DFT results

When an isolated pair of neutral La and W atoms (lowest electronic state found, head-on collision, by centre-of-mass energy) is calculated with scalar-relativistic MP2 (remark: not checked against measurements; lacks spin-orbit coupling, which matters here; less sure, as one determinant describes the pair poorly), the closest-approach distance at 300 eV is 1.005 angstrom.